First-principles data

compound	case	functional	remark	result
amorphous TiO2 with 4.1 OH per nm²	reaction Hf(OiPr)4 → Hf(OiPr)3* + OiPr* (Hf(OiPr)4 = tetraisopropoxohafnium), 1.46 nm² cell	ωB97M-V//r2SCAN+rVV10	not checked against measurements; one patch of a glass that a learned potential made	E(adsorbed products) − E(separated reactants) -2.41 eV
gas-phase electron–GaFCl collision process yielding the GaCl⁺ fragment ion, a neutral F atom and 2 free electrons	-	B2GP-PLYP-D3(BJ)//ωB97X-D3(BJ)	not checked against measurements	E_th (thermochemical, 0 K) 12.93 eV